Calculated properties

ferroelectric LiTaO$_3$, Na-for-Li substitution (Na$_{\mathrm{Li}}$), μ$_i$ = μ$_i$(pure element) for every species by DFT-HSE06 (remark: not checked against measurements) => formation energy with Fermi level in mid gap 0.82 eV, most stable charge with Fermi level in mid gap 0.00 e, formation energy with Fermi level at valence band top (charge 0) 0.82 eV
zinc-blende InP in No. 216, Sb-for-In substitution (Sb$_{\mathrm{In}}$), μ$_i$ = μ$_i$(pure element) for every species by DFT-HSE06 (remark: not checked against measurements) => formation energy with Fermi level in mid gap 1.91 eV, most stable charge with Fermi level in mid gap 2 e, formation energy with Fermi level at valence band top (charge +2) 0.50 eV, formation energy with Fermi level at valence band top (charge +1) 1.35 eV, formation energy with Fermi level at valence band top (charge 0) 2.54 eV
α-TeO2 in P41212, Ga on Te's site, with the pure elements as reservoirs by DFT-HSE06 (remark: not checked against measurements) => formation energy with Fermi level in mid gap -1.67 eV, most stable charge with Fermi level in mid gap -1 e, formation energy with Fermi level at valence band top (charge -1) 0.44 eV
monoclinic HfO$_2$, Ti-for-Hf substitution (Ti$_{\mathrm{Hf}}$), μ$_i$ = μ$_i$(pure element) for every species by r2SCAN with HSE06 band edges (remark: not checked against measurements) => formation energy with Fermi level in mid gap 1.85 eV, most stable charge with Fermi level in mid gap 0.00 e
zinc-blende AlSb, Sn-for-Sb substitution (Sn$_{\mathrm{Sb}}$), μ$_i$ = μ$_i$(pure element) for every species by rev-vdW-DF2 with HSE06 band edges (remark: not checked against measurements) => formation energy with Fermi level in mid gap 0.78 eV, most stable charge with Fermi level in mid gap -1 e
c-Si, Co at an interstitial site (Co$_{\mathrm{i}}$), μ$_i$ = μ$_i$(pure element) for every species by r2SCAN with HSE06 band edges (remark: a lower state may be missing) => formation energy with Fermi level in mid gap 1.27 eV, most stable charge with Fermi level in mid gap 1 e
2H-WSe2 in P63/mmc, interstitial Ru, with the pure elements as reservoirs by rev-vdW-DF2 with HSE06 band edges (remark: a lower state may be missing; not checked against measurements) => formation energy with Fermi level in mid gap 3.97 eV, most stable charge with Fermi level in mid gap 0.00 e
wurtzite GaN, P-for-Ga substitution (P$_{\mathrm{Ga}}$), μ$_i$ = μ$_i$(pure element) for every species by r2SCAN with HSE06 band edges (remark: not checked against measurements) => formation energy with Fermi level in mid gap 0.26 eV, most stable charge with Fermi level in mid gap 2 e
sinoite (Si$_2$ON$_2$), Gd-for-Si substitution (Gd$_{\mathrm{Si}}$), μ$_i$ = μ$_i$(pure element) for every species by DFT-HSE06 (remark: the guest's 4f shell is frozen; not checked against measurements) => formation energy with Fermi level in mid gap 1.87 eV, most stable charge with Fermi level in mid gap -1 e, formation energy with Fermi level at valence band top (charge +3) 1.92 eV, formation energy with Fermi level at valence band top (charge 0) 4.10 eV, formation energy with Fermi level at valence band top (charge -1) 5.17 eV
HfZrO4 in P21, B on Zr's site, an ordered alloy, with the pure elements as reservoirs by rev-vdW-DF2 with HSE06 band edges (remark: not checked against measurements) => formation energy with Fermi level in mid gap 5.25 eV, most stable charge with Fermi level in mid gap -1 e
molybdenite (MoS$_2$) in No. 194, Sb-for-Mo substitution (Sb$_{\mathrm{Mo}}$), μ$_i$ = μ$_i$(pure element) for every species by r2SCAN+rVV10 with HSE06 band edges (remark: not checked against measurements) => formation energy with Fermi level in mid gap 5.33 eV, most stable charge with Fermi level in mid gap -1 e
cubic SrTiO$_3$ in No. 221, S-for-O substitution (S$_{\mathrm{O}}$), μ$_i$ = μ$_i$(pure element) for every species by rev-vdW-DF2 with HSE06 band edges (remark: not checked against measurements) => formation energy with Fermi level in mid gap 4.49 eV, most stable charge with Fermi level in mid gap 0.00 e
rutile GeO$_2$, B-for-Ge substitution (B$_{\mathrm{Ge}}$), μ$_i$ = μ$_i$(pure element) for every species by r2SCAN with HSE06 band edges (remark: not checked against measurements) => formation energy with Fermi level in mid gap 1.93 eV, most stable charge with Fermi level in mid gap -1 e
alpha-Al$_2$O$_3$, Pd at an interstitial site (Pd$_{\mathrm{i}}$), μ$_i$ = μ$_i$(pure element) for every species by DFT-HSE06 (remark: a lower state may be missing; a hybrid suits this metal reservoir poorly; not checked against measurements) => formation energy with Fermi level in mid gap 9.04 eV, most stable charge with Fermi level in mid gap 1 e, formation energy with Fermi level at valence band top (charge +2) 1.54 eV, formation energy with Fermi level at valence band top (charge +1) 4.99 eV, formation energy with Fermi level at valence band top (charge 0) 9.17 eV, formation energy with Fermi level at valence band top (charge -2) 23.04 eV
zinc-blende Ge$_{0.5}$Si$_{0.5}$, C at an interstitial site (C$_{\mathrm{i}}$), μ$_i$ = μ$_i$(pure element) for every species by r2SCAN with HSE06 band edges (remark: a lower state may be missing; not checked against measurements) => formation energy with Fermi level in mid gap 3.98 eV, most stable charge with Fermi level in mid gap 0.00 e
α-Ga$_2$O$_3$ in No. 167, Cr at an interstitial site (Cr$_{\mathrm{i}}$), μ$_i$ = μ$_i$(pure element) for every species by r2SCAN with HSE06 band edges (remark: a lower state may be missing; an unsure finite-size correction; not checked against measurements) => formation energy with Fermi level in mid gap -1.22 eV, most stable charge with Fermi level in mid gap 3 e
anatase TiO$_2$ in No. 141, Li at an interstitial site (Li$_{\mathrm{i}}$), μ$_i$ = μ$_i$(pure element) for every species by DFT-HSE06 (remark: a lower state may be missing; not checked against measurements) => formation energy with Fermi level in mid gap -3.51 eV, most stable charge with Fermi level in mid gap 1 e, formation energy with Fermi level at valence band top (charge +1) -5.35 eV
ZnInGaO$_4$ in No. 160, Ar at an interstitial site (Ar$_{\mathrm{i}}$), μ$_i$ = μ$_i$(pure element) for every species by rev-vdW-DF2 with HSE06 band edges (remark: a lower state may be missing; not checked against measurements) => formation energy with Fermi level in mid gap 5.09 eV, most stable charge with Fermi level in mid gap 2 e
trigonal Te in No. 152, substitutional N dopant (N$_{\mathrm{Te}}$), μ$_i$ = μ$_i$(pure element) for every species by rev-vdW-DF2 with HSE06 band edges (remark: an unsure finite-size correction; not checked against measurements) => formation energy with Fermi level in mid gap 2.71 eV, most stable charge with Fermi level in mid gap -1 e
γ-InSe, Al at an interstitial site (Al$_{\mathrm{i}}$), μ$_i$ = μ$_i$(pure element) for every species by rev-vdW-DF2 with HSE06 band edges (remark: a lower state may be missing; the guest may have taken a host atom's site; not checked against measurements) => formation energy with Fermi level in mid gap 0.32 eV, most stable charge with Fermi level in mid gap 1 e
B-Nb$_2$O$_5$ in No. 15, Si-for-O substitution (Si$_{\mathrm{O}}$), site 8f (2 Nb, ⟨d⟩ = 1.94 Å), chemical potentials of the pure elements by rev-vdW-DF2 with HSE06 band edges (remark: a lower state may be missing; an unsure finite-size correction; not checked against measurements) => formation energy with Fermi level in mid gap -3.23 eV, most stable charge with Fermi level in mid gap 6 e
Si2CN4 in Aea2, interstitial B, with the pure elements as reservoirs by r2SCAN with HSE06 band edges (remark: a lower state may be missing; not checked against measurements) => formation energy with Fermi level in mid gap 2.76 eV, most stable charge with Fermi level in mid gap 0.00 e
Pb2ZrTiO6 in R3m, interstitial As, with the pure elements as reservoirs by DFT-HSE06 (remark: a lower state may be missing; not checked against measurements) => formation energy with Fermi level in mid gap 3.27 eV, most stable charge with Fermi level in mid gap 3 e, formation energy with Fermi level at valence band top (charge +3) -2.62 eV, formation energy with Fermi level at valence band top (charge +2) -0.23 eV, formation energy with Fermi level at valence band top (charge +1) 2.31 eV
zinc-blende AlAs in No. 216, Si-for-As substitution (Si$_{\mathrm{As}}$), μ$_i$ = μ$_i$(pure element) for every species by r2SCAN with HSE06 band edges (remark: not checked against measurements) => formation energy with Fermi level in mid gap 2.07 eV, most stable charge with Fermi level in mid gap -1 e
monoclinic ZrO$_2$ in No. 14, Nb-for-Zr substitution (Nb$_{\mathrm{Zr}}$), μ$_i$ = μ$_i$(pure element) for every species by r2SCAN with HSE06 band edges (remark: not checked against measurements) => formation energy with Fermi level in mid gap 1.97 eV, most stable charge with Fermi level in mid gap 1 e
2H-MoTe$_2$, As-for-Te substitution (As$_{\mathrm{Te}}$), μ$_i$ = μ$_i$(pure element) for every species by r2SCAN+rVV10 with HSE06 band edges (remark: not checked against measurements) => formation energy with Fermi level in mid gap 0.59 eV, most stable charge with Fermi level in mid gap -1 e
ordered In$_{0.125}$Al$_{0.875}$N in No. 8, Cr-for-Al substitution (Cr$_{\mathrm{Al}}$), ordered alloy, Wyckoff 4b, NN: 4 N, d$_{avg}$ = 1.89 Å, Δμ$_i$ = 0 vs. pure elements by DFT-HSE06 (remark: a hybrid suits this metal reservoir poorly; not checked against measurements) => formation energy with Fermi level in mid gap 2.89 eV, most stable charge with Fermi level in mid gap 0.00 e, formation energy with Fermi level at valence band top (charge +2) 0.38 eV, formation energy with Fermi level at valence band top (charge +1) 0.63 eV, formation energy with Fermi level at valence band top (charge 0) 2.89 eV, formation energy with Fermi level at valence band top (charge -1) 6.50 eV
low quartz (SiO$_2$), Ar at an interstitial site (Ar$_{\mathrm{i}}$), μ$_i$ = μ$_i$(pure element) for every species by r2SCAN with HSE06 band edges (remark: a lower state may be missing; not checked against measurements) => formation energy with Fermi level in mid gap 3.08 eV, most stable charge with Fermi level in mid gap 0.00 e
4H-SiC, B at an interstitial site (B$_{\mathrm{i}}$), μ$_i$ = μ$_i$(pure element) for every species by DFT-HSE06 (remark: a lower state may be missing; not checked against measurements) => formation energy with Fermi level in mid gap 5.38 eV, most stable charge with Fermi level in mid gap 1 e, formation energy with Fermi level at valence band top (charge +3) 1.35 eV, formation energy with Fermi level at valence band top (charge +2) 2.37 eV, formation energy with Fermi level at valence band top (charge +1) 3.81 eV, formation energy with Fermi level at valence band top (charge -1) 9.06 eV
hexagonal La2O3 in P-3m1, interstitial Cu, with the pure elements as reservoirs by DFT-HSE06 (remark: a lower state may be missing; not checked against measurements) => formation energy with Fermi level in mid gap 2.60 eV, most stable charge with Fermi level in mid gap 1 e, formation energy with Fermi level at valence band top (charge +3) -2.22 eV, formation energy with Fermi level at valence band top (charge +2) -1.37 eV, formation energy with Fermi level at valence band top (charge +1) -0.03 eV, formation energy with Fermi level at valence band top (charge -1) 8.24 eV
Al$_7$BN$_8$ in No. 8, H-for-N substitution (H$_{\mathrm{N}}$), ordered alloy, substitution at a 2a site surrounded by 1 boron and 3 aluminum atoms on average 1.83 Å away, atoms exchanged with the pure elemental phases by rev-vdW-DF2 with HSE06 band edges (remark: not checked against measurements) => formation energy with Fermi level in mid gap 3.71 eV, most stable charge with Fermi level in mid gap 2 e
GeAsSe in No. 52, Cl-for-Se substitution (Cl$_{\mathrm{Se}}$), μ$_i$ = μ$_i$(pure element) for every species by DFT-HSE06 (remark: not checked against measurements) => formation energy with Fermi level in mid gap 0.23 eV, most stable charge with Fermi level in mid gap 1 e, formation energy with Fermi level at valence band top (charge +1) -0.92 eV, formation energy with Fermi level at valence band top (charge 0) 0.64 eV, formation energy with Fermi level at valence band top (charge -1) 2.21 eV